First-principles data

phosphorus impurity occupying germanium site 4 in plane 3, surrounded by 3 Ge and 1 Si, at an amorphous Ti0.50(Si,Ge)0.50 contact on Si0.5Ge0.5 (sample 4) by HSE06 (VASP, unrelaxed) -> segregation energy from the bulk -0.434 eV, shift of the electron barrier -0.459 eV
amorphous Ti0.62(Si,Ge)0.38 contact to Si0.5Ge0.5 with Si replaced by S at film site 5 (sample 4, neighbouring atoms 6 Ti, 1 Ge and 3 Si) by PET-MAD (a learned potential, unrelaxed) -> segregation energy from the bulk -0.869 eV
Sb for Si in plane 2 (site 2, with 1 Ti and 4 Si as neighbours) at a contact of amorphous Ti0.50Si0.50 on Si, sample 7 by r2SCAN (VASP, relaxed) -> segregation energy from the bulk -0.781 eV, shift of the electron barrier -0.185 eV, volume added by the dopant 9.56 Å³
sample 10 of the Si/amorphous Ti0.50Si0.50 junction with Si replaced by Sn at site 1 of the film (neighbour shell of 1 Ti and 3 Si) by PET-MAD (a learned potential, unrelaxed) -> segregation energy from the bulk -0.228 eV
sample 4 of the Si/amorphous Ti0.50Si0.50 junction with Si replaced by As at site 1 of the film (neighbour shell of 1 Ti and 3 Si) by HSE06 with spin–orbit coupling -> segregation energy from the bulk -0.879 eV, shift of the electron barrier -0.0363 eV
a-Ni0.50Si0.50/Si interface model 4 with B_Si in plane 2 (site 2, 4 Si in the first shell) by r2SCAN (VASP, relaxed) -> segregation energy from the bulk -0.0854 eV, shift of the electron barrier 0.278 eV, volume added by the dopant -11.9 Å³
As for Si in plane 1 (site 1, with 2 Ge and 2 Si as neighbours) at a contact of amorphous Ti0.50(Si,Ge)0.50 on Si0.5Ge0.5, sample 12 by r2SCAN (our DFT code, unrelaxed) -> segregation energy from the bulk -0.945 eV, shift of the electron barrier -0.469 eV
a-Ti0.33Si0.67/Si interface model 2 with In_Si in plane 2 (site 1, 4 Si in the first shell) by PET-MAD (a learned potential, unrelaxed) -> segregation energy from the bulk 0.33 eV
a-Ti0.50Si0.50/Si interface model 1 with B_Si in plane 4 (site 1, 4 Si in the first shell) by r2SCAN (VASP, relaxed) -> segregation energy from the bulk -0.796 eV, shift of the electron barrier 0.561 eV, volume added by the dopant -12.5 Å³
In substituting for Si in atomic plane 1 of the interface between amorphous Ti0.33(Si,Ge)0.67 and Si0.5Ge0.5 (site 1, coordinated by 1 Ge and 3 Si, sample 3) by r2SCAN (VASP, relaxed, spin orbit: False) -> segregation energy from the bulk -0.48 eV, shift of the electron barrier 0.292 eV, volume added by the dopant 5.10 Å³
sample 1 of the Ge/amorphous Ti0.50Ge0.50 junction with Ge replaced by B at site 5 of the film (neighbour shell of 5 Ti and 1 Ge) by PET-MAD (a learned potential, unrelaxed) -> segregation energy from the bulk 0.412 eV
a-Ti0.33Si0.67/Si interface model 1 with Se_Si in plane 2 (site 2, 4 Si in the first shell) by r2SCAN (VASP, relaxed) -> segregation energy from the bulk -1.75 eV, shift of the electron barrier -0.113 eV, volume added by the dopant 17.8 Å³
Se substituting for Si in the amorphous Ti0.50(Si,Ge)0.50 contact film on Si0.5Ge0.5 (site 4 with 4 Ti, 1 Ge and 1 Si neighbors, wide sample 1) by PET-MAD (a learned potential, unrelaxed) -> segregation energy from the bulk -2.16 eV
Sb for Si in plane 4 (site 1, with 1 Ge and 3 Si as neighbours) at a contact of amorphous Ti0.50(Si,Ge)0.50 on Si0.5Ge0.5, sample 2 by r2SCAN (VASP, relaxed, spin orbit: False) -> segregation energy from the bulk -0.397 eV, shift of the electron barrier -0.465 eV, volume added by the dopant 11.8 Å³
a-Hf0.50Si0.50/Si interface model 3 with B_Si in plane 3 (site 1, 4 Si in the first shell) by r2SCAN (VASP, relaxed, spin orbit: False) -> segregation energy from the bulk -1.02 eV, shift of the electron barrier 0.339 eV, volume added by the dopant -15.2 Å³
Sb in a void on the film side of the a-Zr0.50Si0.50/Si interface (sample 2, site 1, coordinated by 3 Zr and 7 Si) by PET-MAD (a learned potential, unrelaxed) -> segregation energy from the bulk 2.48 eV
sample 4 of the Ge/amorphous Ti0.50Ge0.50 junction with Ge replaced by S at site 1 of the film (neighbour shell of 1 Ti and 4 Ge) by PET-MAD (a learned potential, unrelaxed) -> segregation energy from the bulk -1.03 eV
a-Co0.50Si0.50/Si interface model 3 with Ga_Si in plane 3 (site 1, 4 Si in the first shell) by HSE06 with spin–orbit coupling (remark: the film changed) -> segregation energy from the bulk -0.456 eV, shift of the electron barrier 0.387 eV
Ga substituting for Si in atomic plane 3 of the interface between amorphous Ti0.50(Si,Ge)0.50 and Si0.5Ge0.5 (site 1, coordinated by 1 Ge and 3 Si, sample 13) by HSE06 (our DFT code, unrelaxed) -> segregation energy from the bulk -0.129 eV, shift of the electron barrier 0.426 eV
P for Si in plane 3 (site 4, with 4 Si as neighbours) at a contact of amorphous Ti0.50Si0.50 on Si, sample 17 by r2SCAN (VASP, relaxed) -> segregation energy from the bulk -0.161 eV, shift of the electron barrier -0.306 eV, volume added by the dopant 2.77 Å³
S substituting for Si in the film (site 1, 4 Ti and 3 Si neighbors) of the amorphous Ti0.50Si0.50/Si contact (wide sample 1) by HSE06 with spin–orbit coupling -> segregation energy from the bulk -2.37 eV, shift of the electron barrier 0.0897 eV
Sn_Ge in layer 1 of the a-Ti0.50(Si,Ge)0.50/Si0.5Ge0.5 interface (wide sample 5, site 4, neighbors: 2 Ti + 2 Si) by HSE06 with spin–orbit coupling -> segregation energy from the bulk -0.424 eV, shift of the electron barrier -0.0246 eV
Ga substituting for Si in atomic plane 2 of the interface between amorphous Ni0.50(Si,Ge)0.50 and Si0.5Ge0.5 (site 2, coordinated by 2 Ge and 2 Si, sample 1) by PET-MAD (a learned potential, unrelaxed) -> segregation energy from the bulk 0.0213 eV
sample 15 of the Si/amorphous Ti0.50Si0.50 junction with Si replaced by Ga at site 7 of the film (neighbour shell of 7 Ti and 1 Si) by r2SCAN (our DFT code, unrelaxed) -> segregation energy from the bulk -0.501 eV, shift of the electron barrier 0.0316 eV